DFT results

CuBiS2 (space group R-3m), (11-20) surface, 6.3 Å film by CHGNet 0.3.0 (machine-learned potential) => surface energy 0.2 J m⁻²
Ga2PtRh3 (space group P2/m), neutral Rh vacancy (12-fold site), 24-atom cell, chemical potentials of the pure elements by OFR2 (remark: doubtful: it includes the strain energy of another functional's geometry) => formation enthalpy 1.2 eV
NaBH3 (space group P-1), (0 1 0)-oriented surface, film thickness 12.7 Å by HSE06 => conduction band minimum below the vacuum level 0.6 eV
TiSrO3 (space group R3m) by SevenNet-l3i5 (machine-learned potential) => B0 120 GPa; vs measured: TiSrO3 (cubic, Pm-3m): bulk modulus 183 GPa (polycrystal, 293 K, isotropic average from single-crystal data)
Al2Ti6O (space group P-3m1) by SCAN (remark: doubtful: it includes the strain energy of another functional's geometry) => heat of formation -0.9 eV/atom
ScSi (space group Pnma) by PBEsol => DOS within ~0.2 eV of EF 0.502 states/eV per atom
LaBiO4 (space group C2/c), (001) surface, 8.3 Å film by HSE12 => conduction band minimum below the vacuum level 4.3 eV
TiGeO4 (space group Cmmm), neutral H interstitial, 24-atom cell, from the pure elements by r2SCAN => formation enthalpy 0.4 eV